1. pristine Mo(110), surface Mo atom (bonded to H and 10 Mo; 0.1 Å above the adsorbate-free surface's top heavy atom) beside intact adsorbed acetylacetone (enol), coverage = 0.89/nm2: r2SCAN+rVV10 r(Mo-H) 2.12 Å, smallest bond length d(Mo–Mo) 2.68 Å, largest bonded Mo–Mo distance 3.14 Å